Computed values

Mg<sub>3</sub>RuRh<sub>2</sub>In<sub>3</sub> [P-62m] was studied in r2SCAN, where its optical dielectric constant (real part, 633 nm) equals -4.0 and its ε<sub>2</sub> at 633 nm equals 17. Within r2SCAN, La3Au7Si4 [C2/m] is found to have an optical dielectric constant (real part, 633 nm) of -0.49 and an ε<sub>2</sub> at 633 nm of 22.